compound  symmetry  functional  result
Ag₂GaBSe₄  I4̄, No. 82  perturbation theory (r2SCAN)  clamped-ion permittivity ε∞ used for AMSET transport calculations 8.0
CaLaFeSnO₆  Pc, No. 7  r2SCAN+U  shear modulus 81 GPa; tensile modulus 211 GPa